DFT results

compound; symmetry; case; theory; remark; result; measured
LiNCO; Pm; -; rev-vdW-DF2; -; "strong optical absorption onset E_onset at 10 μm⁻¹ 4.769 eV; reflectance (589 nm) 10.50 %; refractive index n (λ = 589 nm) 1.959; imaginary part of the refractive index at 589 nm 0.000; refractive index n (λ = 193 nm) 2.358; imaginary part of the refractive index at 193 nm 1.880"; -
CsAlSe2O8; P-3m1; at 8 GPa; RS-DDH; -; "strong optical absorption onset E_onset at 10 μm⁻¹ 8.379 eV; reflectance (589 nm) 5.377 %; refractive index n (λ = 589 nm) 1.604; imaginary part of the refractive index at 589 nm 0.000; refractive index n (λ = 193 nm) 1.729; imaginary part of the refractive index at 193 nm 0.000"; -
CeNiSi; P63/mmc; on the lattice of CeNiGe; HSE06 hybrid DFT; -; "strong optical absorption onset E_onset at 10 μm⁻¹ 0.678 eV; reflectance (589 nm) 61.94 %; refractive index n (λ = 589 nm) 3.115; imaginary part of the refractive index at 589 nm 3.975; refractive index n (λ = 193 nm) 1.845; imaginary part of the refractive index at 193 nm 2.230"; -
BaPb2Te3; P-3m1; +1% biaxial (0001) strain at constant perpendicular cell length; DFT (PBEsol); -; "strong optical absorption onset E_onset at 10 μm⁻¹ 1.761 eV; reflectance (589 nm) 52.54 %; refractive index n (λ = 589 nm) 5.770; imaginary part of the refractive index at 589 nm 1.673; refractive index n (λ = 193 nm) 1.324; imaginary part of the refractive index at 193 nm 1.262"; -
TiSeS4; P2/m; ε_biax = -1.2% in the (100) plane; DFT-LDA; -; "strong optical absorption onset E_onset at 10 μm⁻¹ 0.939 eV; reflectance (589 nm) 37.66 %; refractive index n (λ = 589 nm) 3.279; imaginary part of the refractive index at 589 nm 1.653; refractive index n (λ = 193 nm) 0.817; imaginary part of the refractive index at 193 nm 1.897"; -
AuBSe2; I-42d; -; DD-r²SCANH; -; "strong optical absorption onset E_onset at 10 μm⁻¹ 2.611 eV; reflectance (589 nm) 32.41 %; refractive index n (λ = 589 nm) 3.638; imaginary part of the refractive index at 589 nm 0.134; refractive index n (λ = 193 nm) 2.147; imaginary part of the refractive index at 193 nm 1.508"; -
RhBiSe; P213; external pressure of 6 GPa; HSE06 hybrid DFT; -; "strong optical absorption onset E_onset at 10 μm⁻¹ 1.522 eV; reflectance (589 nm) 50.21 %; refractive index n (λ = 589 nm) 4.828; imaginary part of the refractive index at 589 nm 2.196; refractive index n (λ = 193 nm) 1.356; imaginary part of the refractive index at 193 nm 2.272"; -
AgHgS; Ima2; -; TPSS; -; "strong optical absorption onset E_onset at 10 μm⁻¹ 1.686 eV; reflectance (589 nm) 40.02 %; refractive index n (λ = 589 nm) 3.925; imaginary part of the refractive index at 589 nm 1.384; refractive index n (λ = 193 nm) 1.380; imaginary part of the refractive index at 193 nm 1.716"; -
Mg2Ta2O7; C2/m; -1.5% strain applied along the [100] axis; DD-r²SCANH; -; "strong optical absorption onset E_onset at 10 μm⁻¹ 7.446 eV; reflectance (589 nm) 7.672 %; refractive index n (λ = 589 nm) 1.766; imaginary part of the refractive index at 589 nm 0.000; refractive index n (λ = 193 nm) 2.044; imaginary part of the refractive index at 193 nm 0.000"; -
Cu2ZnSiS4 (copper zinc silicon sulfide); Pmn21; +1.5% strain along [001], no Poisson relaxation; r2SCAN meta-GGA; -; "strong optical absorption onset E_onset at 10 μm⁻¹ 3.155 eV; reflectance (589 nm) 23.54 %; refractive index n (λ = 589 nm) 2.883; imaginary part of the refractive index at 589 nm 0.057; refractive index n (λ = 193 nm) 2.574; imaginary part of the refractive index at 193 nm 1.605"; -
RbKCdO2; I4mm; ε_biax = +3% in the (001) plane; r²SCANh; -; "strong optical absorption onset E_onset at 10 μm⁻¹ 3.921 eV; reflectance (589 nm) 8.823 %; refractive index n (λ = 589 nm) 1.845; imaginary part of the refractive index at 589 nm 0.000; refractive index n (λ = 193 nm) 1.201; imaginary part of the refractive index at 193 nm 1.207"; -
Mg2ZnCdO4; C2/m; -; r2SCAN meta-GGA; -; "strong optical absorption onset E_onset at 10 μm⁻¹ 3.868 eV; reflectance (589 nm) 11.27 %; refractive index n (λ = 589 nm) 2.010; imaginary part of the refractive index at 589 nm 0.000; refractive index n (λ = 193 nm) 2.075; imaginary part of the refractive index at 193 nm 0.615"; -
Sr2HfPtO6; Fm-3m; at 10 GPa; mBJ; -; "strong optical absorption onset E_onset at 10 μm⁻¹ 4.982 eV; reflectance (589 nm) 13.34 %; refractive index n (λ = 589 nm) 2.151; imaginary part of the refractive index at 589 nm 0.000; refractive index n (λ = 193 nm) 2.528; imaginary part of the refractive index at 193 nm 1.251"; -
PbZrO3 (lead zirconate); R-3c; strained +4.5% in shear between [1-100] and [0001]; HSE06 hybrid DFT; -; "strong optical absorption onset E_onset at 10 μm⁻¹ 4.593 eV; reflectance (589 nm) 16.16 %; refractive index n (λ = 589 nm) 2.345; imaginary part of the refractive index at 589 nm 0.000; refractive index n (λ = 193 nm) 2.921; imaginary part of the refractive index at 193 nm 1.534"; unstrained PbZrO3 (Pbam): refractive index 2.2 (at 589 nm, greatest principal value)
HgMgTe2; P3m1; -; LC-ωPBE; -; "strong optical absorption onset E_onset at 10 μm⁻¹ 5.280 eV; reflectance (589 nm) 14.41 %; refractive index n (λ = 589 nm) 2.224; imaginary part of the refractive index at 589 nm 0.000; refractive index n (λ = 193 nm) 2.827; imaginary part of the refractive index at 193 nm 0.593"; -
Ag2Bi2ZrO4Se2; I4/mmm; +1.5% biaxial strain in the (001) plane; BEEF-vdW; -; "strong optical absorption onset E_onset at 10 μm⁻¹ 1.589 eV; reflectance (589 nm) 35.50 %; refractive index n (λ = 589 nm) 3.748; refractive index n (λ = 193 nm) 1.613; imaginary part of the refractive index at 193 nm 2.069"; -
BaF2 (barium fluoride); P63/mmc; external pressure of 4 GPa; DFT (PBEsol); -; "strong optical absorption onset E_onset at 10 μm⁻¹ 7.090 eV; reflectance (589 nm) 7.325 %; refractive index n (λ = 589 nm) 1.742; imaginary part of the refractive index at 589 nm 0.000; refractive index n (λ = 193 nm) 2.030; imaginary part of the refractive index at 193 nm 0.000"; BaF2 (Fm-3m) at ambient pressure: refractive index 1.458 (at 4000 nm)
Zn2Hg2SSe3; P-421m; -; r2SCAN meta-GGA; -; "strong optical absorption onset E_onset at 10 μm⁻¹ 1.851 eV; reflectance (589 nm) 25.89 %; imaginary part of the refractive index at 589 nm 0.564; refractive index n (λ = 193 nm) 2.008; imaginary part of the refractive index at 193 nm 1.702"; -
hexagonal strontium nickelate; -; external pressure of 9 GPa; HSE06 hybrid DFT; -; "strong optical absorption onset E_onset at 10 μm⁻¹ 3.488 eV; refractive index n (λ = 193 nm) 1.223"; -
Cu2GaAsSe4; I-4; -; HSE06 hybrid DFT; -; "strong optical absorption onset E_onset at 10 μm⁻¹ 1.700 eV; reflectance (589 nm) 31.57 %; refractive index n (λ = 589 nm) 3.021; imaginary part of the refractive index at 589 nm 1.221; refractive index n (λ = 193 nm) 2.211; imaginary part of the refractive index at 193 nm 1.856"; -
Y2InGa2N5; I4mm; cell parameters taken from Sc2InGa2N5; HSE06 hybrid DFT; -; "strong optical absorption onset E_onset at 10 μm⁻¹ 3.268 eV; reflectance (589 nm) 23.87 %; refractive index n (λ = 589 nm) 2.896; imaginary part of the refractive index at 589 nm 0.192; refractive index n (λ = 193 nm) 2.814; imaginary part of the refractive index at 193 nm 1.715"; -
Ag2AsOF5; Imm2; -2% biaxial strain in the (001) plane; DD-RSH-CAM; doubtful: the result may have an error that comes from the set-up or the analysis; strong optical absorption onset E_onset at 10 μm⁻¹ 8.433 eV; -
Y6WO12; R-3; at 12 GPa; HSE06 hybrid DFT; -; "strong optical absorption onset E_onset at 10 μm⁻¹ 5.079 eV; reflectance (589 nm) 11.96 %; refractive index n (λ = 589 nm) 2.057; imaginary part of the refractive index at 589 nm 0.000; refractive index n (λ = 193 nm) 2.075; imaginary part of the refractive index at 193 nm 0.482"; -
Ge2SiN4; I-42d; -; DFT (PBEsol); -; "strong optical absorption onset E_onset at 10 μm⁻¹ 4.344 eV; reflectance (589 nm) 17.47 %; refractive index n (λ = 589 nm) 2.436; imaginary part of the refractive index at 589 nm 0.000; refractive index n (λ = 193 nm) 2.846; imaginary part of the refractive index at 193 nm 1.088"; -
Na2Se5; C2/m; strained +1.5% in shear between [001] and [010]; r2SCAN meta-GGA; -; "strong optical absorption onset E_onset at 10 μm⁻¹ 1.525 eV; reflectance (589 nm) 44.28 %; refractive index n (λ = 589 nm) 4.216; imaginary part of the refractive index at 589 nm 1.749; refractive index n (λ = 193 nm) 1.639; imaginary part of the refractive index at 193 nm 1.129"; -
anatase titanium dioxide; I41/amd; -0.5% strain applied along the [100] axis; DFT (PBEsol); -; "strong optical absorption onset E_onset at 10 μm⁻¹ 3.065 eV; refractive index n (λ = 589 nm) 2.774; imaginary part of the refractive index at 589 nm 0.000; refractive index n (λ = 193 nm) 2.251; imaginary part of the refractive index at 193 nm 0.886"; unstrained TiO2 (anatase, I41/amd): refractive index 2.55 (in air)
NiAs-type barium oxide; P63/mmc; ε_biax = -1.6% in the (11-20) plane; GW (G₀W₀@PBEsol); -; "strong optical absorption onset E_onset at 10 μm⁻¹ 4.871 eV; reflectance (589 nm) 11.92 %; refractive index n (λ = 589 nm) 2.055; imaginary part of the refractive index at 589 nm 0.000; refractive index n (λ = 193 nm) 2.313; imaginary part of the refractive index at 193 nm 0.789"; unstrained BaO (rock-salt, Fm-3m): refractive index 1.98 (at 589 nm)
Lu2S3 (lutetium sulfide); Pnma; cell parameters taken from Sb2S3; CAM-B3LYP; -; "strong optical absorption onset E_onset at 10 μm⁻¹ 5.973 eV; reflectance (589 nm) 15.47 %; refractive index n (λ = 589 nm) 2.297; refractive index n (λ = 193 nm) 3.294; imaginary part of the refractive index at 193 nm 0.445"; -
Li3TaO4 (lithium orthotantalate); I-43m; -; HSE06 hybrid DFT; -; "strong optical absorption onset E_onset at 10 μm⁻¹ 6.823 eV; reflectance (589 nm) 9.455 %; refractive index n (λ = 589 nm) 1.888; imaginary part of the refractive index at 589 nm 0.000; refractive index n (λ = 193 nm) 2.451; imaginary part of the refractive index at 193 nm 0.055"; -
Li2AgF3; P-3m1; at 3 GPa; HSE06 hybrid DFT; -; "strong optical absorption onset E_onset at 10 μm⁻¹ 5.688 eV; reflectance (589 nm) 4.993 %; refractive index n (λ = 589 nm) 1.575; imaginary part of the refractive index at 589 nm 0.000; refractive index n (λ = 193 nm) 1.784; imaginary part of the refractive index at 193 nm 0.425"; -
GaVO4; P2/c; -; SCAN+rVV10; -; "strong optical absorption onset E_onset at 10 μm⁻¹ 2.414 eV; reflectance (589 nm) 28.52 %; refractive index n (λ = 589 nm) 3.287; imaginary part of the refractive index at 589 nm 0.122; refractive index n (λ = 193 nm) 2.121; imaginary part of the refractive index at 193 nm 1.244"; -
GaAl4N2P3; I-4m2; -; r2SCAN meta-GGA; -; "strong optical absorption onset E_onset at 10 μm⁻¹ 3.332 eV; reflectance (589 nm) 24.46 %; refractive index n (λ = 589 nm) 2.944; imaginary part of the refractive index at 589 nm 0.181; refractive index n (λ = 193 nm) 2.245; imaginary part of the refractive index at 193 nm 2.426"; -